Simulation summary

Within r²SCAN+rVV10, magnesium- and niobium-codoped wurtzite GaN, with 4.17% and 2.08% of cation sites occupied, respectively (stress-free, one quasi-random Ga45Mg2NbN48 cell, uniform polarization reversal through the layered hexagonal structure) is found to have an average displacement of the anions with respect to the cations of 1.270 Å and a mean effective charge of an anion over its switching displacement of -2.97 e.

polar orthorhombic (Pca21) ZrO$_{2}$ with Ce on 6.25% of the cation sites ((001) film at -1% biaxial strain, one quasi-random Zr30Ce2O64 cell, uniform polarization reversal with oxygen crossing the cation planes, through Pbcm) was studied in r²SCAN+rVV10, where its average displacement of the anions with respect to the cations equals 0.714 Å and its mean effective charge of an anion over its switching displacement equals -2.00 e.

Within r²SCAN+rVV10, polar orthorhombic (Pca21) ZrO$_{2}$ with Y on 6.25% of the cation sites and compensating vacancies on 1.56% of the O sites ((111) film at -2% biaxial strain, one quasi-random Zr30Y2O63 cell, uniform polarization reversal through the tetragonal structure) is found to have an average displacement of the anions with respect to the cations of 0.541 Å and a mean effective charge of an anion over its switching displacement of -1.98 e.

polar orthorhombic (Pca21) Hf$_{0.5}$Zr$_{0.5}$O$_{2}$ with Cr on 6.25% of the cation sites and compensating vacancies on 1.56% of the O sites (stress-free, one quasi-random Hf15Zr15Cr2O63 cell, uniform polarization reversal with the polar and spacer layers swapping roles) was studied in r²SCAN+rVV10, where its average displacement of the anions with respect to the cations equals 0.509 Å and its mean effective charge of an anion over its switching displacement equals -1.94 e.

Within r²SCAN+rVV10, polar orthorhombic (Pca21) HfO2 with La on 12.5% of the cation sites and Ta on 12.5% of the cation sites (stress-free, one quasi-random Hf24La4Ta4O64 cell, uniform polarization reversal with oxygen crossing the cation planes, through Pbcm) (remark: the polar phase is strongly distorted) is found to have an average displacement of the anions with respect to the cations of 0.834 Å and a mean effective charge of an anion over its switching displacement of -2.02 e.

polar orthorhombic (Pca21) Hf0.5Zr0.5O2 with Sr on 6.25% of the cation sites and compensating vacancies on 3.12% of the O sites (stress-free, one quasi-random Hf15Zr15Sr2O62 cell, uniform polarization reversal with the polar and spacer layers swapping roles) was studied in r²SCAN+rVV10, where its average displacement of the anions with respect to the cations equals 0.471 Å and its mean effective charge of an anion over its switching displacement equals -1.98 e.

Within r²SCAN+rVV10, polar orthorhombic (Pca21) ZrO$_{2}$ with Ge on 6.25% of the cation sites ((001) film at +1% biaxial strain, one quasi-random Zr30Ge2O64 cell, uniform polarization reversal with the polar and spacer layers swapping roles) is found to have an average displacement of the anions with respect to the cations of 0.436 Å and a mean effective charge of an anion over its switching displacement of -1.90 e.

Within r²SCAN+rVV10, polar orthorhombic ZrO$_{2}$ containing Sn on 3.12% of cation sites and uncompensated V_O on 3.12% of O sites (stress-free, one quasi-random Zr31SnO62 cell, uniform polarization reversal with oxygen crossing the cation planes, through Pbcm) is found to have an average displacement of the anions with respect to the cations of 0.694 Å and a mean effective charge of an anion over its switching displacement of -2.08 e.

Within r²SCAN+rVV10, polar orthorhombic (Pca21) HfO2 with Sr on 3.12% of the cation sites and compensating vacancies on 1.56% of the O sites ((001) film at -3% biaxial strain, one quasi-random Hf31SrO63 cell, uniform polarization reversal with the polar and spacer layers swapping roles) is found to have an average displacement of the anions with respect to the cations of 0.580 Å and a mean effective charge of an anion over its switching displacement of -2.05 e.

polar orthorhombic (Pca21) Hf$_{0.5}$Zr$_{0.5}$O$_{2}$ with Ti on 6.25% of the cation sites ((001) film at +2% biaxial strain, one quasi-random Hf15Zr15Ti2O64 cell, uniform polarization reversal with the polar and spacer layers swapping roles) was studied in r²SCAN+rVV10, where its average displacement of the anions with respect to the cations equals 0.486 Å and its mean effective charge of an anion over its switching displacement equals -1.87 e.

Within r²SCAN+rVV10, polar orthorhombic (Pca21) HfO$_{2}$ with Zr on 75% of the cation sites (stress-free, one quasi-random Zr24Hf8O64 cell, uniform polarization reversal through the tetragonal structure) is found to have an average displacement of the anions with respect to the cations of 0.575 Å and a mean effective charge of an anion over its switching displacement of -1.96 e.

Within r²SCAN+rVV10, polar orthorhombic (Pca21) HfO2 with Al on 12.5% of the cation sites and Ta on 12.5% of the cation sites (stress-free, one quasi-random Hf24Al4Ta4O64 cell, uniform polarization reversal through the tetragonal structure) (remark: the tetragonal structure is no minimum here, so the path may pass by others) is found to have an average displacement of the anions with respect to the cations of 0.361 Å and a mean effective charge of an anion over its switching displacement of -1.93 e.